Simulation summary

H2 Na1 O8 P2 Sc1 (space group Cc) / r²SCAN shifted to the HSE06 gap / index of refraction at 589 nm for light polarized 9° from the c-axis 1.58 / refractive index n along [010] at λ = 589 nm 1.60 / 589 nm index of refraction with vibration direction approximately normal to (100) 1.60
Ge1 Rh2 Sb1 (space group Pmc2₁) / r²SCAN / interband ε2 at 0.5 eV 7.1 / interband ε2 at 0.75 eV 9.4 / interband ε2 at 1 eV 14 / interband ε2 at 1.25 eV 17 / interband ε2 at 1.5 eV 19 / interband ε2 at 2 eV 24
N4 Sc3 Ti1 (space group Cmmm) / r²SCAN / plasma frequency ωp 4.69 eV / root mean square (RMS) electron velocity on the Fermi surface 7.15 ×10⁵ m/s / interconnect figure of merit ρλ 16.1 ×10⁻¹⁶ Ω m² / minimum plasma frequency 4.63 eV / ħω_p (max) 4.77 eV / product of resistivity and electron mean free path along the most favourable axis 15.6 ×10⁻¹⁶ Ω m²
C₁₉H₁₅BrN₂O (space group P1̄) / r²SCAN+rVV10 / shortest C–Br bond length 1.90 Å
wurtz-kesterite Li₂ZnSnS₄ / r²SCAN / linear pressure coefficient of Eg 36.8 meV/GPa / computed hydrostatic deformation potential of the gap (dE_g/dlnV) -1.54 eV / computed direct band gap deformation potential ∂Eg,dir/∂ln V -1.54 eV / B 41.9 GPa
Ni1 Pd1 Sb6 (space group C2/m) / r²SCAN+rVV10 / occupation n_5p per Sb atom 3.2 / barycentre of the filled part of the Sb 5p band referenced to the Fermi energy -3.60 eV
Ag2 Ga1 Sr8 (space group Cm) / r²SCAN / net magnetic moment μ 0.00 μB/atom
AgMnO3 (space group P-1) / r²SCAN+U / computed E_gap 0.00 eV